First-principles data

r²SCAN+rVV10 gives the reaction Si-O + H2S → Si-SH + H-O of one molecule with one Si-O bond in Si2N2O glass (at one 1.63 Å bond picked for a low transition state and for a low product, with the attacked Si bonded to 3 O and 1 N, and the leaving O to 2 Si at an angle of 120° to the bond) (remark: a learned potential made the glass) a ΔZPE of the pre-reaction complex (vs. free molecule + bare glass) of 0.09 eV. r²SCAN+rVV10 predicts that the reaction S-S + HBr → S-Br + H-S of one molecule with one S-S bond in GeS2 glass (at one 2.06 Å bond picked as typical, with the attacked S bonded to 1 S and 1 Ge, and the leaving S to 1 S and 1 Ge at an angle of 94° to the bond) (remark: a learned potential made the glass) has a ΔZPE of the pre-reaction complex (vs. free molecule + bare glass) of 0.03 eV, a ΔZPE‡ relative to the separated gas molecule and glass host of 0.07 eV and a zero-point contribution to the energy of reaction (referenced to the isolated molecule and pristine glass) of 0.06 eV. r²SCAN+rVV10 gives the reaction Si-O + H2 → Si-H + H-O of one molecule with one Si-O bond in Hf2Si2O5N2 glass (at one 1.63 Å bond picked for a low product, with the attacked Si bonded to 1 O and 3 N, and the leaving O to 1 Si and 2 Hf at angles of 123° and 126° to the bond) (remark: a learned potential made the glass) a ΔZPE of the pre-reaction complex (vs. free molecule + bare glass) of 0.11 eV. r²SCAN+rVV10 predicts that the reaction C=C + HCl → C(Cl)-CH of one molecule with one C=C bond in hydrogen-containing amorphous carbon (36 at.% H, cell formula C96H54) (at one 1.32 Å bond picked as typical, with the attacked C bonded to 3 C, and the double bond's other C to 1 H and 2 C at angles of 117° and 122° to the bond) (remark: the glass is a bond-switching model) has a ΔZPE of the pre-reaction complex (vs. free molecule + bare glass) of 0.07 eV and a zero-point contribution to the energy of reaction (referenced to the isolated molecule and pristine glass) of 0.20 eV. r²SCAN+rVV10 predicts that the reaction Zn-O + NH3 → Zn-NH2 + H-O of one molecule with one Zn-O bond in ZnSnO3 glass (at one 2.1 Å bond picked as typical, with the attacked Zn bonded to 6 O, and the leaving O to 3 Zn and 1 Sn at angles of 89°, 107° and 148° to the bond) (remark: a learned potential made the glass; other bonds change too; the energy may include a settling of the glass) has a ΔZPE of the pre-reaction complex (vs. free molecule + bare glass) of 0.19 eV, a ΔZPE‡ relative to the separated gas molecule and glass host of 0.05 eV and a zero-point contribution to the energy of reaction (referenced to the isolated molecule and pristine glass) of 0.14 eV. r²SCAN+rVV10 gives the reaction W-O + NH3 → W-NH2 + H-O of one molecule with one W-O bond in WO3 glass (at one 1.7 Å bond picked as typical, with the attacked W bonded to 5 O, and the leaving O to 1 W) (remark: a learned potential made the glass; its cells are open ones, with large voids) a ΔZPE of the pre-reaction complex (vs. free molecule + bare glass) of 0.14 eV. r²SCAN+rVV10 predicts that the reaction B-O + H2S → B-SH + H-O of one molecule with one B-O bond in borophosphosilicate glass with three B and two P to 14 Si (modelled as Si28B6P4O75) (at one 1.36 Å bond picked for a low product, with the attacked B bonded to 3 O, and the leaving O to 1 B and 1 Si at an angle of 149° to the bond) (remark: the glass is a bond-switching model) has a ΔZPE of the pre-reaction complex (vs. free molecule + bare glass) of 0.07 eV and a ΔZPE‡ relative to the separated gas molecule and glass host of 0.00 eV. r²SCAN+rVV10 predicts that the reaction Si-O + H2 → Si-H + H-O of one molecule with one Si-O bond in ordinary-density a-SiO2 constructed with a bond-switching algorithm (at one 1.64 Å bond picked for a low transition state, with the attacked Si bonded to 4 O, and the leaving O to 2 Si at an angle of 129° to the bond) (remark: the glass is a bond-switching model) has a ΔZPE of the pre-reaction complex (vs. free molecule + bare glass) of 0.07 eV, a ΔZPE‡ relative to the separated gas molecule and glass host of 0.12 eV and a zero-point contribution to the energy of reaction (referenced to the isolated molecule and pristine glass) of 0.23 eV. r²SCAN+rVV10 gives the reaction Sn-O + CH3OH → Sn-OCH3 + H-O of one molecule with one Sn-O bond in SnO2 glass (at one 1.93 Å bond picked for a low transition state, with the attacked Sn bonded to 5 O, and the leaving O to 2 Sn at an angle of 141° to the bond) (remark: a learned potential made the glass; other bonds change too) a ΔZPE of the pre-reaction complex (vs. free molecule + bare glass) of 0.19 eV. r²SCAN+rVV10 gives the reaction Si-H + H2S → Si-SH + H2 of one molecule with one Si-H bond in amorphous hydrogenated silicon with 10 at.% hydrogen content (simulated as H12Si108) (at one 1.49 Å bond picked as typical, with the attacked Si bonded to 1 H and 3 Si, and the leaving H to 1 Si) (remark: a learned potential made the glass; other bonds change too; some cells of the glass have a lower form) a ΔZPE of the pre-reaction complex (vs. free molecule + bare glass) of 0.08 eV and a ΔZPE‡ relative to the separated gas molecule and glass host of 0.00 eV. r²SCAN+rVV10 gives the reaction Si-Si + HCl → Si-Cl + H-Si of one molecule with one Si-Si bond in amorphous SiO_x network with stoichiometry x = 1.5 (represented by Si44O66) (at one 2.31 Å bond picked as typical, with the attacked Si bonded to 1 O and 3 Si, and the leaving Si to 3 O and 1 Si at angles of 105°, 111° and 116° to the bond) (remark: the glass is a bond-switching model) a ΔZPE of the pre-reaction complex (vs. free molecule + bare glass) of 0.06 eV and a zero-point contribution to the energy of reaction (referenced to the isolated molecule and pristine glass) of 0.10 eV. r²SCAN+rVV10 predicts that the reaction Si-O + H2 → Si-H + H-O of one molecule with one Si-O bond in Al2SiO5 glass (at one 1.57 Å bond picked for a low transition state, with the attacked Si bonded to 4 O, and the leaving O to 1 Si and 1 Al at an angle of 147° to the bond) (remark: a learned potential made the glass) has a ΔZPE of the pre-reaction complex (vs. free molecule + bare glass) of 0.13 eV. r²SCAN+rVV10 gives the reaction Al-O + HBr → Al-Br + H-O of one molecule with one Al-O bond in Al3O3N glass (at one 1.76 Å bond picked as typical, with the attacked Al bonded to 2 O and 2 N, and the leaving O to 3 Al at angles of 93° and 137° to the bond) (remark: a learned potential made the glass; other bonds change too) a ΔZPE of the pre-reaction complex (vs. free molecule + bare glass) of 0.11 eV.